Calculated properties

Calculations on tetragonal Li$_2$Ba$_2$MnO$_4$F$_3$ in No. 113 with r²SCAN yield a ΔH$_f$ of -2.94 eV atom⁻¹.